Simulation summary

Formula  Symmetry  Functional  Magnetization M [μ_B/atom]
CsPdSe2  C2/m  r2SCAN+rVV10  0.00
scandium niobate  C2, monoclinic  DFT (r2SCAN)  0.00